Calculated properties

pre-reaction complex of the gas-phase protolysis ReCl5 + CH3OH → Re(CH3O)Cl4 + HCl, triplet; PBE0-D3(BJ)//ωB97X-D3(BJ) (ωB97X-V for some structures) (remark: not checked against measurements; strong spin-orbit coupling is left out); ΔH(298 K) relative to separated reactants: -66.2 kJ/mol
pristine (-111) facet of m-HfO2, C atom (in CF; bonded to F, and to O and Hf of the surface) of reacted CF2 (split into CF (on Hf and O) and F (on Hf)), coverage 0.76 per nm²; HSE06 ΔSCF on r²SCAN+rVV10 geometries (remark: not checked against measurements; other products may be lower; less sure, as electrons probably drifted into a level that the hole pulls down); shift in C 1s core ionisation energy relative to carbon attached to 2 F in CF2 gas: -4.51 eV
La atom inserted into amorphous MgSiO3, charge +3, Fermi level at mid-gap, mean over cells' lowest sites; DD-PBE0 on r²SCAN geometries (remark: not checked against measurements; a learned potential made the glass); E_sol (ref. free La atom): -10.09 eV
RuCp2 adsorbed on fluorinated MgO(111), with 13.1 bridging F per nm², coverage 1.09 per nm², intact; r²SCAN+rVV10; net Bader charge of the adsorbate: 0.03 e; adsorption-induced vacuum level shift: -0.07 eV
(100)-(2×1) Si0.5Ge0.5 with one H on each dimer atom, etch step (*Ge)SiF3 + HF(g) + H2O(g) → *GeH + H2O(g) + SiF4(g) (HF breaking the last Si-Ge back bond, with H2O as the proton's relay; once the site has reacted with 2 HF), at a site where one Si atom starts bonded to F at 1.58, F at 1.59, F at 1.59, Ge at 2.37 Å, 1.22 nm² cell; ωB97M-V//r²SCAN+rVV10 (remark: r2SCAN+rVV10 missed its lab check on barriers; a lower path may exist; one random arrangement of the alloy); energy barrier from the adsorbed state: 1.29 eV; TS energy relative to separated reactants: 0.49 eV; barrier for the reverse step, starting from the adsorbed products: 2.33 eV
otherwise H-covered diamond(111), reaction CH3* + H* → CH4(g) (recombinative desorption) at two neighbouring top atoms (C-CH3 and C-H), 0.88 nm² cell; r²SCAN+rVV10 (remark: this method missed its lab check on barriers; a spin crossing wasn't calculated); E_a: 3.61 eV
transition state of the gas-phase ligand exchange V(N(CH3)2)4 + SiH2Cl2 → V(N(CH3)2)3Cl + SiH2ClN(CH3)2, doublet path; ωB97X-D3(BJ); r(Si–N) for the bond being formed: 1.89 angstrom; Mayer bond order of the incipient Si···N bond: 0.70
8-formula-unit perovskite SrZrO3 cell containing 1 Ga in place of Zr and 1 H on interstitial sites, lowest arrangement found, stress-free, space group P1, pseudocubic axes a ≤ b ≤ c; DFT-PBEsol (remark: the same calculation in PBEsol on the r2SCAN+rVV10 structure missed its lab check); ε_∞ along a: 4.61; high-frequency dielectric constant along b: 4.60; ε_∞ (E ∥ c): 4.54
SiF4 adsorbate on the Si-terminated (011) surface of IrSi (axis setting b < a < c) precovered with 10.2 F atoms per nm², 1.57 nm² cell; rev-vdW-DF2 (remark: the surface itself rearranges; the layer rearranges into a lower form than its reference; the layer has a lower arrangement that the search missed; the search may have missed a lower arrangement of the layer; may include a further rebuilding of the surface); net Bader charge of the adsorbate: 0.00 e; work function shift upon adsorption: 0.00 eV; highest unscaled harmonic adsorbate frequency ω_max: 987 cm^-1
Te diffusion along the Σ5 (310)[001] symmetric tilt grain boundary in fcc Rh; DFT-r2SCAN (remark: this method missed its lab check); energy of substitutional Te relative to the lowest-energy Te configuration there: 0.00 eV; relative stability of the Te_Rh–V_Rh pair (energy above the most stable Te state there): 0.71 eV; excess energy of interstitial or interstitialcy Te over the most favorable Te state there: 1.11 eV
MgAl2O4 spinel in Fd-3m, Rh on Mg's site; DFT-HSE06 (remark: a further charge may be stable); highest stable charge state: 3 e; lowest stable defect charge state: -3 e
C-type Y2O3, point defect Al(Y), charge +2, spin 1, on the Y site with 6 O at a mean 2.28 Å, about C2 symmetry, nucleus: O with 4 Y at 2.22 to 2.38 Å, 2.74 Å from the atom with the most spin, mean of 2 alike; DD-PBE0 on HSE06 geometries (remark: the sign means little, as η is near 1); ¹⁷O quadrupole coupling constant: -1.03 MHz
Ge dangling bond (back-bonds to two Ge and one Si) near the interface of SiO2 on strain-relaxed Si0.25Ge0.75(001), 0.5 Å into the Si0.25Ge0.75 from interface 2, total charge 0, reaction: Ge• + H2 → Ge-H + H; HISS (remark: one path at one site in one model; the same calculation in HSE06 missed its lab check); total-energy change from separated reactants to separated products: 1.26 eV
Ti(CH3)2Cp adsorbed on Si/Ti-terminated Ti5Si3(0001); rev-vdW-DF2 (remark: this method missed its lab check; the program warned about an electronic state); energy of formation from Ti(s), CH4(g) and H2(g): 3.43 eV
InGaZnO4 (amorphous, low density, 5.24 g/cm³), O atom (bonded to 1 In, 1 Ga and 1 Zn; 3.32 Å from the defect) at an O vacancy with one H 2.5 Å away (charge -1; as H on metal; the missing O was bonded to 2 In and 2 Zn; the metals nearest to the vacant site are In at 1.7 Å, Zn at 1.8 Å, In at 2.1 Å, Zn at 2.3 Å and Ga at 3.4 Å); HSE06 on r²SCAN geometries (remark: such values missed their lab check; a learned potential made the glass; it may ionize in a larger cell; metals trap two of the electrons, and in HSE06 such forms are almost never as stable as charge +1); NQCC C_Q for ¹⁷O: -5.11 MHz
zinc-blende ZnS in F-43m, point defect P(S), net spin 0 μB at charge +1 and 1 μB at charge 0; DFT-r2SCAN (remark: the spin is unsure; one charge would lose its carrier to a band; one vibration describes it poorly; from an extrapolated curve; such values missed their lab check); Huang–Rhys factor on the q = +1 potential energy surface, starting from the q = 0 structure: 8.5
InAl3P4 in P-43m, point defect Ni(In), an ordered alloy; DFT-HSE06 (remark: this method missed its lab check on levels); E_ZPL (electron capture, initial charge 0): 1.81 eV; E_rel (e⁻ capture at q = 0): 0.23 eV; average phonon energy for electron capture in charge state 0: 40 meV; Huang–Rhys factor (lower bound) for electron capture in the 0 charge state: 5.6; classical energy barrier to non-radiative electron capture by the defect in charge state 0: 2.78 eV; emission maximum assuming radiative electron capture by a center of charge 0: 1.58 eV
corundum (Al2O3), C(O)–F(O) pair, in its lowest form at each charge; DFT-HSE06 (remark: the pair may not be bound; the spin is unsure; the supercell may bias an open shell's anisotropy; its two charges lie on unlike sites or axes; not checked against measurements); Fermi level above E_V at which the stable charge state changes between +2 and +1, for a hydrostatic volume change of -1.5%: 2.560 eV; Fermi level above E_V at which the stable charge state changes between +2 and +1, for a hydrostatic volume change of +1.5%: 2.614 eV; (+2/+1) charge transition level above the VBM at -2% biaxial strain in the (001) plane: 2.317 eV; (+2/+1) charge transition level above the VBM at +2% biaxial strain in the (001) plane: 2.621 eV; (+2/+1) charge transition level above the VBM at -1% strain under uniaxial stress along [100], most favorable defect orientation: 2.557 eV; (+2/+1) charge transition level above the VBM at +1% strain under uniaxial stress along [100], most favorable defect orientation: 2.596 eV
H interstitial at Si3N4/polar Al0.25Ga0.75N interfaces, 2.0 Å into the Al0.25Ga0.75N from interface 2, the N face, (000-1), of Al0.25Ga0.75N against Si3N4, bonded to 1 N at charge +1, bonded to 3 Al at charge -1; DFT-HSE06 (remark: one site in one model; this method missed its lab check; includes rebonding); ΔQ (+1/-1): 3.7 amu^½ Å
binding of H2PO4⁻ to [Ga(H2PO4)2(H2O)4]⁺ in water to form [Ga(H2PO4)3(H2O)3] and H2O, ligand, in any protonation state: phosphate; ωB97M-V/C-PCM//B3LYP-D4 with no outer waters (remark: the same calculation in ωB97M-V/SMD missed its lab check; a structure keeps a stray imaginary mode); lg K for complex formation at 25 °C: 14.0
Al on Si's site near the interface of SiO2 on the polar faces of 4H-SiC, 1.4 Å into the 4H-SiC from interface 2, the C face, (000-1), of 4H-SiC against SiO2, at a site bonded to 4 C; DFT-HSE06 (remark: one site in one model; this method missed its lab check); thermodynamic charge-state transition energy (0/-1) measured from the valence band top of 4H-SiC: 0.90 eV; 0/-1 transition level below the CBM of 4H-SiC: 2.24 eV; thermodynamic charge-state transition energy (0/-1) measured from the valence band top of amorphous SiO2: 3.26 eV; CTL (0/-1) depth below the a-SiO2 CBM: 4.21 eV
OH-terminated α-cristobalite SiO2(101) with 4.9 OH nm⁻² as single silanols, reaction O-SiH(NMe2)2* + NH3 → O-Si(NH2)(NMe2)2* + H2 (co-reactant's ligand exchange; following O-H* + SiH(NMe2)3 → O-SiH(NMe2)2* + HNMe2; the grafted Si is bonded to one O of the surface), 1.63 nm² cell; HSE06-D3(BJ)//r²SCAN+rVV10 with a CCSD(T) cluster correction (remark: r2SCAN+rVV10 missed its lab check on barriers; a higher saddle may lie on the way); reaction barrier with respect to the adsorbed initial state: 1.89 eV; E_TS relative to the separated reactants: 1.25 eV; ΔE‡_rev (adsorbed products → TS): 1.41 eV
HfO2/SiO2 on Si(001), O atom (bonded to 1 Si at 1.62 Å and 1 Al at 1.70 Å with an angle of 136°; bonded to the added Al; at the Si/SiO2 interface at the channel's upper face) at a Si dangling bond (backed by two Si and one O) with Al in place of the Si (charge 0; 0.7 Å into the Si from the Si/SiO2 interface at the channel's upper face) in a stack; PBEsol ΔSCF on HSE06 geometries (remark: atoms' shifts narrowly missed their lab check; one small model of the interface); O 1s BE shift vs. the mean BE inside defect-free a-SiO2 on the channel's top surface: -1.60 eV; initial-state component of the O 1s BE shift with respect to the mean line in the undefected amorphous SiO2 on the channel's upper face: -0.53 eV; final-state (screening) part of the O 1s shift relative to the mean line inside the amorphous SiO2 on the channel's upper face without the defect: -1.07 eV
silicon (100) (clean p(2×2) buckled-dimer starting surface, added fluorine coverage 13.5 nm⁻²), one impact of a neutral 15 eV Ar atom, incident along the normal, on a line that passes 0.72 Å from F 1.0 Å above the top and 1.81 Å from Si 0.2 Å below the top, slab at 0 K, depths below the host's highest atom, negative above it; r²SCAN molecular dynamics (remark: one trajectory, not a mean); E_kin,slab(t = 80.7 fs): 5.58 eV; E_kin,slab(t = 113.7 fs): 4.12 eV; E_kin,slab(t = 146.6 fs): 5.90 eV; E_kin,slab(t = 206.5 fs): 5.45 eV; E_kin,slab(t = 236.5 fs): 5.37 eV; E_kin,slab(t = 278.3 fs): 5.06 eV
gas-phase dissociation Ni(OH)(dmap) → Ni(OH) + dmap, dmap: 1-dimethylamino-2-propoxo; r²SCAN-D4//ωB97X-D3(BJ) (remark: not checked against measurements); ΔE_diss(0 K): 4.46 eV
MoCl5 adsorbed on 4H-SiC(0001), with one H on each top Si atom, coverage 1.02 per nm², intact; r²SCAN+rVV10 (remark: the gap nearly closes, so it's sensitive to the cell and method); deformation energy of the substrate: 0.00 eV; adsorbate strain energy (distortion/interaction analysis): 0.00 eV; interaction energy of the strained adsorbate and surface in the distortion/interaction analysis: -0.37 eV; nonlocal dispersion component of E_ads: -0.30 eV; adsorption-induced change in zero-point energy: 0.01 eV; highest harmonic ν̃ of the adsorbate: 443 cm^-1
NbAl3 in I4/mmm, scandium diffusion via vacancies, on Al's site, paired with a vacancy of Al; DFT-r2SCAN (remark: not checked against measurements); solute–vacancy binding energy (positive = attractive): 0.02 eV
TiO2 in non-crystalline form, one triplet O2 molecule, at one cell's lowest site, centred 1.81 Å from the nearest atom of the undisturbed glass, closest contact O to O 2.44 Å, at rest; r²SCAN+rVV10 (remark: a learned potential made the glass; bonds of the glass change; the search can miss sites where the gas takes an electron or reacts); molecular Bader charge: -0.04 e; proportion of the isolated molecule's spin that remains localised on it: 0.97; molecular bond length: 1.221 angstrom; maximum displacement magnitude among the glass matrix atoms: 0.95 angstrom; E_strain (glass): 0.43 eV
Ni3Si in Pm-3m, yttrium diffusion via vacancies, on Ni's site, paired with a vacancy of Ni; PBEsol on r²SCAN geometries (remark: the same calculation in r2SCAN missed its lab check); E_a for diffusion at constant c_v: 0.59 eV
a-In–Ga–Zn–O with cation ratio In:Ga:Zn = 2:1:3, Zn atom (bonded to 4 O; 3.24 Å from the defect) at interstitial H (charge -1; as a hydroxyl; nearest metals Ga at 2.3 Å, Zn at 2.6 Å, Ga at 2.6 Å, In at 2.8 Å and In at 2.8 Å); DFT-r2SCAN (remark: not checked against measurements; a learned potential made the glass; metals trap two of the electrons, and in HSE06 such forms are almost never as stable as charge +1; includes a lasting rearrangement of the glass; without the cell's charged background, about 0.2 eV higher per unit of positive charge; with the core hole its sign may differ); Zn 1s BE shift (initial state only) vs. mean Zn BE of the defect-free film: -0.09 eV; initial-state Zn 1s core-level binding energy shift relative to the same atom in the defect-free structure: 0.07 eV
a-In–Ga–Zn–O with cation ratio In:Ga:Zn = 3:2:1, O atom (bonded to 1 In and 2 Ga at 1.84 to 2.07 Å), defect-free, quenched sample 8; LAK on r²SCAN geometries (remark: such values missed their lab check; a learned potential made the glass); NQCC C_Q for ¹⁷O: 4.52 MHz
O interstitial near the amorphous Al2O3/amorphous InGaZnO4 interface, 0.5 Å into the amorphous InGaZnO4 from interface 2, bonded to 1 O + 1 Zn at charge +2, bonded to 1 Al + 2 In + 1 Zn at charge -2, Fermi level at the VBM of amorphous InGaZnO4, against O2 molecules; DFT-HSE06 (remark: one site in one model; not converged with the cell's size; its depth differs with its charge; not checked against measurements); formation energy, charge state -1: 2.94 eV